DFT results

CsSr₂Cr₂F₁₁ (I4/mmm, tetragonal) by r2SCAN+U => electron DOS mass m_de 4.3 m_0, N_C (300 K) 2.2e+20 cm⁻³, energy separation to the next conduction band of the same spin 0.19 eV, m_dh* 28 m_0, 300 K effective density of valence-band states N_V 3.7e+21 cm⁻³, VB1–VB2 splitting in the spin channel of the VBM 0.00 eV
AgHg₃F₇ (C2/m, monoclinic) by r²SCAN => electron DOS mass m_de 0.38 m_0, N_C (300 K) 5.9e+18 cm⁻³, energy offset of the second conduction band from the first 4.01 eV, hole effective mass m_p* 21 m_0, m_dh* 12 m_0, 300 K effective density of valence-band states N_V 1.1e+21 cm⁻³
Rb₄Y₃PuO₈ (R3̄m, rhombohedral) by r²SCAN => electron DOS mass m_de 0.37 m_0, N_C (300 K) 5.7e+18 cm⁻³, energy separation to the next conduction band of the same spin 0.14 eV, absolute energy difference between the majority- and minority-spin conduction band edges 0.21 eV, hole effective mass m_p* 31 m_0, m_dh* 6.5 m_0
SrSb₂S₄ (Cc, monoclinic) by r2SCAN+rVV10 => electron DOS mass m_de 2.2 m_0, N_C (300 K) 8.4e+19 cm⁻³, energy offset of the second conduction band from the first 0.30 eV, hole effective mass m_p* 1.1 m_0, m_dh* 2.2 m_0, 300 K effective density of valence-band states N_V 8e+19 cm⁻³
K₂NaAlBi₂ (Ibam, orthorhombic) by r2SCAN+rVV10 => electron DOS mass m_de 0.11 m_0, N_C (300 K) 9.1e+17 cm⁻³, energy offset of the second conduction band from the first 0.55 eV, hole effective mass m_p* 1.5 m_0, m_dh* 4.7 m_0, 300 K effective density of valence-band states N_V 2.5e+20 cm⁻³
SrHoAgTe3 (P21/m) by r2SCAN+rVV10 => electron DOS mass m_de 0.58 m_0, N_C (300 K) 1.1e+19 cm⁻³, energy offset of the second conduction band from the first 0.36 eV, hole effective mass m_p* 0.54 m_0, m_dh* 0.87 m_0, 300 K effective density of valence-band states N_V 2e+19 cm⁻³
FeP₃O₉ (Cc, monoclinic) by r2SCAN+U => electron DOS mass m_de 30 m_0, N_C (300 K) 4.1e+21 cm⁻³, energy separation to the next conduction band of the same spin 0.00 eV, hole effective mass m_p* 7.6 m_0, m_dh* 7.4 m_0, 300 K effective density of valence-band states N_V 5.1e+20 cm⁻³
Li₂VO₂F₂ (Cm, monoclinic) by r2SCAN+U => electron DOS mass m_de 7.7 m_0, N_C (300 K) 5.4e+20 cm⁻³, energy separation to the next conduction band of the same spin 0.62 eV, absolute energy difference between the majority- and minority-spin conduction band edges 0.60 eV, hole effective mass m_p* 8.0 m_0, m_dh* 5.8 m_0
Li₈TcO₆ (R3̄, rhombohedral) by r²SCAN => electron DOS mass m_de 9.8 m_0, N_C (300 K) 7.7e+20 cm⁻³, energy separation to the next conduction band of the same spin 0.02 eV, hole effective mass m_p* 5.7 m_0, m_dh* 6.4 m_0, 300 K effective density of valence-band states N_V 4.1e+20 cm⁻³
CeCu₂NpO₂S₂ (P4mm, tetragonal) by r²SCAN => electron DOS mass m_de 1.4 m_0, N_C (300 K) 4e+19 cm⁻³, energy separation to the next conduction band of the same spin 0.40 eV, absolute energy difference between the majority- and minority-spin conduction band edges 0.40 eV, hole effective mass m_p* 20 m_0, m_dh* 12 m_0
C₉H₆IN (P2₁/c, monoclinic) by r2SCAN+rVV10 => electron DOS mass m_de 2.7 m_0, N_C (300 K) 1.1e+20 cm⁻³, energy offset of the second conduction band from the first 0.00 eV, hole effective mass m_p* 1.4 m_0, m_dh* 1.6 m_0, 300 K effective density of valence-band states N_V 5.2e+19 cm⁻³
Ba2YBiO6 (C2/m) by r²SCAN => electron DOS mass m_de 0.54 m_0, N_C (300 K) 1e+19 cm⁻³, energy offset of the second conduction band from the first 4.03 eV, hole effective mass m_p* 2.7 m_0, m_dh* 9.6 m_0, 300 K effective density of valence-band states N_V 7.5e+20 cm⁻³